DFT results

compound	system	theory	result
hydroxylated monoclinic HfO2(001), with 7.6 bridging OH per nm²	reaction O-H* + O-ZnEt* → (O)2Zn* + C2H6 (later ligand exchange; following O-H* + ZnEt2 → O-ZnEt* + C2H6; the grafted Zn is bonded to two O and one OH of the surface), 1.06 nm² cell	r²SCAN+rVV10	ZPE correction to the activation barrier -0.12 eV; change in zero-point energy on reaction to the separated products 0.00 eV
clean InN(101̄0) surface	reaction Ga(C2H5)3(g) → Ga(C2H5)2* + C2H5* (dissociative adsorption; Ga(C2H5)2 goes to the N atom and C2H5 to the In atom) at two top atoms that face each other across a trough (bare In and bare N), slab model with a 1.61 nm² lateral cell	r²SCAN+rVV10	ZPE contribution to the surface reaction barrier Ea, referenced to the adsorbed reactant -0.02 eV; ΔZPE of the transition state relative to the separated reactants -0.03 eV; zero-point energy correction to the adsorption energy before reaction -0.01 eV; zero-point energy correction to the reaction energy from the separated reactants to the product 0.00 eV
hydroxylated bixbyite In₂O₃(111) with 3.4 bridging OH/nm²	reaction O-SnI3* + H2O → O-SnI2(OH)* + HI (co-reactant's ligand exchange; following O-H* + SnI4 → O-SnI3* + HI; the grafted Sn is bonded to one O and one OH of the surface), slab model with a 1.78 nm² lateral cell	r²SCAN+rVV10	ZPE contribution to the surface reaction barrier Ea, referenced to the adsorbed reactant -0.16 eV; ΔZPE of the transition state relative to the separated reactants -0.05 eV; zero-point energy correction to the adsorption energy before reaction 0.12 eV; zero-point vibrational contribution to the energy of reaction, from isolated reactants to isolated products -0.06 eV
otherwise clean AlN(101̄0)	reaction Al(CH3)2* → AlCH3* + CH3* (decomposition of an adsorbed fragment; the group's CH3 moves to a surface Al atom that is three or more bonds from its site, and its Al atom bonds to a surface N atom that is two bonds from its site) at two bonded surface atoms (Al-H and N-Al(CH3)2), simulation box cross-sectional area: 1.23 nm2	r²SCAN+rVV10	ZPE correction to the activation barrier -0.03 eV; zero-point correction to the reaction energy -0.01 eV